1. RbK2GdV2O8 (space group P-3m1): DFT-r2SCAN net spin moment 0.5 μB/atom
2. rhombohedral Cs4CaSb2 (space group R-3m): DFT-PBE net spin moment 0.0 μB/atom
3. BaRh2Sb2 (space group I4/mmm): r²SCAN+rVV10 net spin moment 0.0 μB/atom
4. monoclinic Li13Co6RuO20 (space group Cm): r²SCAN+U (remark: the magnetic order is undecided) net spin moment 0.0 μB/atom